First-principles data

1. a-InZnO (In:Zn = 1:5), Zn atom (bonded to 4 O; 4.00 Å from the defect) at an O vacancy holding two H (charge +2; as one H on metal and a hydroxyl; the missing O was bonded to 1 In and 3 Zn; nearest metals Zn at 1.9 Å, Zn at 2.2 Å, In at 2.3 Å, Zn at 2.8 Å and Zn at 3.1 Å): LAK on r2SCAN geometries (remark: such values missed their lab check; a learned potential made the glass) C_Q(⁶⁷Zn) 13.0 MHz
2. gas-phase protolysis Pt(CH3)2(cod) + HCOOH → Pt(HCOO)(CH3)(cod) + CH4, cod: 1,5-cyclooctadiene: transition-state theory with Eckart tunneling on PW6B95-D3(BJ)//ωB97X-D3(BJ) (remark: the same calculation in ωB97M-V missed its lab check on rates) log10(k∞/cm³ molecule⁻¹ s⁻¹) at 100 °C -25.5, log10(k∞/cm³ molecule⁻¹ s⁻¹) at 200 °C -23.3, log10(k∞/cm³ molecule⁻¹ s⁻¹) at 300 °C -21.8, log10(k∞/cm³ molecule⁻¹ s⁻¹) at 400 °C -20.7
3. the reaction C2H5* → C2H4* + H* on Si-terminated hexagonal MoSi2(10-11): optB88-vdW//rev-vdW-DF2 (remark: the same calculation in rev-vdW-DF2 missed its lab check; the surface itself rearranges) ETS − EIS, with the adsorbed reactant as initial state 1.36 eV
4. amorphous In-Zn oxide (In:Zn = 2:1), O atom (bonded to 4 In; 4.00 Å from the defect) at an O vacancy holding two H (charge 0; as two H on metals; the missing O was bonded to 4 In; nearest metals In at 2.1 Å, In at 2.2 Å, In at 2.7 Å, In at 3.0 Å and In at 3.5 Å): LAK on r2SCAN geometries (remark: such values missed their lab check; a learned potential made the glass; the structure isn't a minimum in HSE06) NQCC C_Q for ¹⁷O 1.77 MHz
5. coherent rutile TiO2/GeO2 multilayer with periodic (100) stacking, 2/1 cation-layer stacking, stress-free: r2SCAN+rVV10 (remark: not checked against measurements) formation energy ΔEf with respect to 0.667 TiO2 + 0.333 GeO2, both in the rutile structure 9.1 meV per formula unit
6. interstitial O in amorphous In-Ga-Zn-O with an In:Ga:Zn atomic ratio of 10:1:1, site hosting a peroxo group at defect charge 0, one O having In neighbors at 2.23 and 2.25 Å, its partner Zn at 1.97 Å and In at 2.26 and 2.41 Å: DD-PBE0 (remark: a learned potential made the glass; not checked against measurements, and a related check on crystals missed; a single hole may be bound too weakly; one site in one model) (-1/0) CTL below the CBM 0.45 eV, (-2/-1) CTL below the CBM 0.91 eV, (-1/0) CTL above the VBM 2.31 eV, (-2/-1) CTL above the VBM 1.85 eV
7. a-InGaZnO4 (cooling rate 3 K/ps), O atom (neighbours Ga at 1.91 Å (which has 4 O), In at 2.20 Å (4 O), In at 2.22 Å (6 O), In at 2.25 Å (5 O); 2.92 Å from the defect) at an O vacancy holding two H (charge 0; as two H on metals; the missing O was bonded to 3 Ga; nearest metals Ga at 1.6 Å, Ga at 2.1 Å, Ga at 2.8 Å, Ga at 2.9 Å and Zn at 3.3 Å): r2SCAN ΔSCF (remark: not checked against measurements; a learned potential made the glass; includes a lasting rearrangement of the glass) EB(O 1s) − ⟨EB(O 1s, defect-free film)⟩ 0.20 eV
8. gaseous TiCp2(NMe2)2: PBE0-D3(BJ) shortest Ti-C distance, centre to ligand 2.416 Å, maximum Ti-C distance between the central atom and its ligands 2.487 Å, distance from the central Ti to the ligand N atom 1.966 Å, q(Ti) of the central atom, IAO 1.27 e, Bader charge of the central Ti atom 1.96 e
9. the gas-phase dissociative ionization e⁻ + NbFCl2 → NbFCl + Cl⁺ + 2 e⁻: B2GP-PLYP-D3(BJ)//ωB97X-D3(BJ) (remark: not checked against measurements) minimum energy thermochemically required for the reaction at 0 K 17.29 eV
10. gas-phase reaction Li(NEt2) → LiH + EtN=CHMe: r2SCAN-D4//PBE0-D3(BJ) (remark: not checked against measurements; the saddle lies below the separated products) one-step activation enthalpy at 298 K 80.5 kJ mol⁻¹
11. bond breaking in a free SrI molecule to give neutral Sr and I atoms: PBE0-D3(BJ)//ωB97X-D3(BJ) (remark: not checked against measurements; the neutral has a lower form) dissociation energy at 0 K 3.03 eV
12. interstitial molecular O2 in amorphous In-Ga-Zn-O with In:Ga:Zn of 1:3:6, at a site next to a void, relaxing in charge state 0 to triplet O2 with one O–Zn bond of 2.32 Å and the other O not bonded to any metal: r²SCAN (remark: a learned potential made the glass; not checked against measurements, and a related check on crystals missed; one site in one model; includes a lasting rearrangement of the glass) correlation energy U 0.32 eV